Calculated properties

Formula  Space group  Functional  Lowest Γ-point phonon frequency excluding acoustic modes (imaginary reported as negative) [cm-1]
TaCu6Al5  Cmmm  GGA-PBEsol  44.03
Al2Cd2Se3Te2  P-3m1, trigonal  PET-OMAD-S+D3(BJ) (machine-learned potential)  28.71